Q: What does r²SCAN give for LiNiN (space group Pmc21)?
A: The Li-site V_zz is 0.184 ×10²¹ V/m², the Li quadrupolar asymmetry parameter η_Q is 0.34, the Li quadrupolar coupling magnitude is 0.178 MHz, the highest pure quadrupole resonance frequency of lithium is 0.091 MHz, the Ni-site V_zz is -2.38 ×10²¹ V/m² and the Ni quadrupolar asymmetry parameter η_Q is 0.34.

Task: estimate the r²SCAN result for V2Cr2Mn (space group Cmcm).
Answer: Mn-site V_zz 1.99 ×10²¹ V/m², Mn quadrupolar asymmetry parameter η_Q 0.51, Mn quadrupolar coupling magnitude 15.9 MHz and highest pure quadrupole resonance frequency of manganese 4.56 MHz

Q: What does r²SCAN give for Li2MgPdF6 (space group P1)?
A: The Mg-site V_zz is -1.73 ×10²¹ V/m², the Mg quadrupolar asymmetry parameter η_Q is 0.37, the Mg quadrupolar coupling magnitude is 8.31 MHz and the highest pure quadrupole resonance frequency of magnesium is 2.43 MHz.

Q: What does r²SCAN give for LiSnF5 (space group C2/c)?
A: The Li-site V_zz is -0.085 ×10²¹ V/m², the Li quadrupolar asymmetry parameter η_Q is 0.11, the Li quadrupolar coupling magnitude is 0.082 MHz, the highest pure quadrupole resonance frequency of lithium is 0.041 MHz, the Sn-site V_zz is 17.9 ×10²¹ V/m² and the Sn quadrupolar asymmetry parameter η_Q is 0.05.

Q: What does r²SCAN give for Cu2Au6Al (space group Fmmm)?
A: The Cu-site V_zz is -0.68 ×10²¹ V/m², the Cu quadrupolar asymmetry parameter η_Q is 0.13, the Cu quadrupolar coupling magnitude is 3.60 MHz, the highest pure quadrupole resonance frequency of copper is 1.81 MHz, the Al-site V_zz is -0.52 ×10²¹ V/m² and the Al quadrupolar asymmetry parameter η_Q is 0.17.

Q: What does r²SCAN give for Tl2Cu2SnS4 (space group Ibam)?
A: The Tl-site V_zz is 7.56 ×10²¹ V/m², the Tl quadrupolar asymmetry parameter η_Q is 0.47, the Cu-site V_zz is -3.49 ×10²¹ V/m², the Cu quadrupolar asymmetry parameter η_Q is 0.94, the Cu quadrupolar coupling magnitude is 18.5 MHz and the highest pure quadrupole resonance frequency of copper is 10.5 MHz.

Q: What does r²SCAN give for GdScO2 (space group R-3m)?
A: The Gd-site V_zz is 20.7 ×10²¹ V/m², the Gd quadrupolar asymmetry parameter η_Q is 0.00, the Gd quadrupolar coupling magnitude is 634 MHz, the highest pure quadrupole resonance frequency of gadolinium is 317 MHz, the Sc-site V_zz is -14.8 ×10²¹ V/m² and the Sc quadrupolar asymmetry parameter η_Q is 0.00.

Q: What does r²SCAN+rVV10 give for Rb4CeSc3Te8 (space group R-3m)?
A: The Sc-site V_zz is -0.46 ×10²¹ V/m², the Sc quadrupolar asymmetry parameter η_Q is 0.65, the Sc quadrupolar coupling magnitude is 2.44 MHz and the highest pure quadrupole resonance frequency of scandium is 0.500 MHz.

Q: What does r²SCAN give for BaCo2GeAs (space group I4mm)?
A: The As-site V_zz is 2.36 ×10²¹ V/m², the As quadrupolar asymmetry parameter η_Q is 0.34, the As quadrupolar coupling magnitude is 17.8 MHz and the highest pure quadrupole resonance frequency of arsenic is 9.05 MHz.

Q: What does r²SCAN give for Zn2Ga4Al (space group R-3m)?
A: The Zn-site V_zz is -0.88 ×10²¹ V/m², the Zn quadrupolar asymmetry parameter η_Q is 0.00, the Zn quadrupolar coupling magnitude is 2.58 MHz, the highest pure quadrupole resonance frequency of zinc is 0.775 MHz, the Al-site V_zz is 0.76 ×10²¹ V/m² and the Al quadrupolar asymmetry parameter η_Q is 0.00.

Q: What does r²SCAN+rVV10 give for Cs2Sn3I8 (space group C2/m)?
A: The Cs-site V_zz is -5.55 ×10²¹ V/m², the Cs quadrupolar asymmetry parameter η_Q is 0.19, the Cs quadrupolar coupling magnitude is 0.460 MHz and the highest pure quadrupole resonance frequency of cesium is 0.098 MHz.

Task: estimate the r²SCAN+rVV10 result for Y2MnSe4 (space group Fd-3m).
Answer: Y-site V_zz 1.07 ×10²¹ V/m², Y quadrupolar asymmetry parameter η_Q 0.01, Mn-site V_zz 0.00 ×10²¹ V/m², Se-site V_zz 8.33 ×10²¹ V/m² and Se quadrupolar asymmetry parameter η_Q 0.00